DFT results

wurtzite GaN, Mn–S complex (Mn(Ga)–S(N)), charge 0, spin 5/2, about Cs symmetry, nucleus: Ga with 4 N at 1.91 to 1.96 Å, 3.02 Å from the atom with the most spin, mean of 2 alike | hybrid DFT (HSE06) (remark: the isotropic part lacks core polarization) | ⁶⁹Ga principal hyperfine coupling constant (smallest in magnitude): 5.28 MHz | gallium-69 hyperfine parameter along the principal axis of second-strongest coupling: 6.34 MHz | largest-magnitude principal value of the ⁶⁹Ga hyperfine tensor: 7.63 MHz